Simulation summary

When C4O6 [P21/c] is calculated with rVV10, the electron effective mass is 0.74 electron masses.
We ran AM05 on GeO5Sc2 [C2/c, no. 15] ([010] axis strained uniaxially by +2%) and found that its electron effective mass is 0.97 electron masses.